MgCu2GeTe4 (I-42m), (102) facet by r2SCAN => r2SCAN E_ads(CH4, molecular) -0.09 eV
DyNi4As3 (P4/mmm), (102) surface by r2SCAN => r2SCAN E_ads(CH4, molecular) -0.16 eV